[PBEsol + dilute-defect thermodynamics] Al3Sc (Pm-3m, no. 221), 0.2 at.% excess Al (remark: the same calculation in r2SCAN missed its lab check on diffusion in compounds; no saddle was resolved above the path's highest minimum; the saddle point is unconfirmed): effective activation energy for diffusion via the Al interstitial at 300 °C (formation + migration) = 2.82 eV